Crystal; Symmetry; System; Method; Result
NbHf5C6; P-3m1; -; r2SCAN meta-GGA; density of states N(E) averaged over approximately E_F ± 0.4 eV 0.189 states/eV per atom
HfIn2Pt2; C2/m; -; HSE06 hybrid DFT; "density of states N(E) averaged over approximately E_F ± 0.4 eV 0.199 states/eV per atom; mixing energy relative to Hf3Pt2 and In3Pt2 in the P-3m1 structure -124.0 meV atom⁻¹"
La3Y3InGa2Ge3; C2; -3% biaxial strain in the (001) plane; r2SCAN meta-GGA; "density of states N(E) averaged over approximately E_F ± 0.4 eV 0.641 states/eV per atom; strain energy 23.23 meV atom⁻¹; direction-averaged in-plane stress σ_ip (positive for tension) -5.004 GPa"
Ag3Mg2Sr; P6/mmm; -; WC; density of states N(E) averaged over approximately E_F ± 0.4 eV 0.451 states/eV per atom